Simulation summary

We ran TASK on N_O near the a-HfO₂/a-InGaZn₄O₇ interface (distance to interface 2 = 4.0 Å, in a-InGaZn₄O₇, nearest neighbors 1 × Ga, 2 × Zn) (remark: one site in one model; a metastable level in HSE06; the glass itself may hold the carrier; includes a wider rearrangement of the stack; not converged with the cell's size; an unsure charge correction; the same calculation in HSE06 missed its lab check) and found that its (+5/+4) charge transition level above the VBM of amorphous InGaZn₄O₇ is 1.31 eV.
When an unsupported 8-cation-layer ZrO₂ (210) slab cleaved from the antipolar Pbca phase (6 adsorbed H₂O per face per 74 Å² surface unit cell, indices based on a 10.1 × 5.3 × 5.1 Å unit cell) is calculated with one-shot HSE06 on r2SCAN+rVV10 orbitals and geometries (remark: not checked against measurements; sensitive to the arrangement of H; the k-mesh can miss a band edge), the E_vac − E_CBM(bulk) averaged over both faces is 1.60 eV.
We ran PBEsol ΔSCF on r2SCAN+rVV10 geometries on a C atom (in a molecule with no bond to the surface; bonded to 3 H and N; one of 10 alike) of intact adsorbed Ta(NMe2)5 on NH₂- and NH-covered beta-phase Si₃N₄(0001) (6.0 and 6.0 per nm², respectively) (0.67 nm⁻² coverage) (remark: not checked against measurements) and found that its C 1s CLS relative to the C bound to 3 H and N in gas-phase PDMAT is -0.75 eV.
We ran r2SCAN+rVV10 on an N atom (in a molecule with no bond to the surface; bonded to 2 C and Si; one of 2 alike) of intact adsorbed SiMe2(NMe2)2 on Ru(0001), with a full layer of H in fcc hollows (coverage 0.99 per nm²) (remark: at best metastable, as a reacted form is lower) and found that its d_N-C is 1.46 Å, its d_N-Si is 1.76 Å and its perpendicular height above the outermost heavy atom of the adsorbate-free substrate is 3.5 Å.
When the point defect Re_Ti in rutile titanium dioxide (space group P4₂/mnm) (charge 0, spin 3/2, about D2h symmetry, nucleus: Ti with 6 O at 1.92 to 2.00 Å, 2.99 Å from the atom with the most spin, mean of 2 alike) is calculated with r2SCAN on HSE06 geometries, the Voronoi spin population of the atom is 0.033 electrons.
When polar orthorhombic (Pca21) ZrO₂ with V on 3.12% of the cation sites and N on 1.56% of the anion sites (no applied stress, Zr₃₁VO₆₃N quasirandom supercell (one configuration), homogeneous reversal via polar-spacer layer interchange) is calculated with DFT-PBEsol (remark: the same calculation in r2SCAN+rVV10 missed its lab check; real films switch at far lower fields), the theoretical intrinsic coercivity from the steepest slope of the polarization-reversal path, forward is 9.6 MV/cm and the backward intrinsic coercive field (maximum-slope estimate from the switching path) is 8.3 MV/cm.
When vacancy-assisted Ca migration in ScAl (space group Pm3̄m) (Ca on an Al site next to an Al vacancy, the lowest-energy complex having Ca shifted to Sc's site, μ limits set by elemental references or spontaneous vacancies, other phases excluded) is calculated with RPBE on r2SCAN geometries (remark: the same calculation in r2SCAN missed its lab check; the whole cell distorts, so it may depend on the cell's size; an upper bound; diffusion in real samples may be far faster), the diffusion activation energy at the equilibrium vacancy concentration under Sc-rich conditions is 2.77 eV and the diffusion activation energy at the equilibrium vacancy concentration under Al-rich conditions is 3.63 eV.
When a Si vacancy decorated with 4 H atoms near the interface of Si₃N₄ on Si(001) (depth in Si = 1.2 Å, relative to interface 1) is calculated with DFT-r2SCAN (remark: one site in one model; includes a wider rearrangement of the stack; its rebonding leaves an atom further out short of a bond; not checked against measurements), the binding energy against dissociation into 4 free H atoms (positive = bound), with charge 0 conserved is 11.34 eV and the binding energy relative to 4 free H atoms (positive if bound), Fermi level at the VBM of Si is 11.34 eV.
We ran LC-ωPBE-D3(BJ)/SMD//B3LYP-D4 on the aqueous oxidation of the Si-Si bond of SiH2F-SiH3 (a cluster model of silicon) by H2O2 with HCl (3 further explicit waters, etchant at 1 mol/L, its parts already together, one-step oxidation) (remark: this method missed its lab check) and found that its ΔG‡ at 25 °C (maximum rise in G from the reactants or any prior minimum) is 110.7 kJ/mol and its common logarithm of the transition-state theory (TST) rate per bond per second with 1 molar pre-associated etchant at 25 °C is -6.6.
We ran finite-field PBEsol on those unreacted O-H bonds that were held in place (5 per cell) around the step O-H* + Ru(EtCp)(dmpd) → O-Ru(dmpd)* + EtCpH (dmpd = 2,4-dimethylpentadienyl) on hydroxylated (101) face of α-cristobalite SiO₂ with 4.9 OH nm⁻² present as single silanols (cell area 1.6 nm²) (remark: not checked against measurements; each bond is taken as a local mode) and found that its total IR absorption intensity of these bonds' stretches in the step's initial state (E-field along the surface normal) is 35 km/mol.
When the reactant complex of the gas-phase ligand exchange TaH2Br3 + BH3 → TaH3Br2 + BH2Br (singlet) is calculated with ωB97X-D3(BJ), the MBO(H–B) for the additional bond between reactants 1 and 2 is 0.63 and the Σq_Hirshfeld (atoms of reactant 1) is 0.03 e.
When the reaction Y* + F* + H2(g) → YH* + HF(g) at a top Y atom (originally bonded to 3 O and 3 F) on fluorinated bixbyite Y2O3(111), with 3.1 F per nm² (1.94 nm² cell) is calculated with RPBE//r2SCAN+rVV10 (remark: not checked against measurements), the reaction energy of the ligand's uptake is 2.19 eV.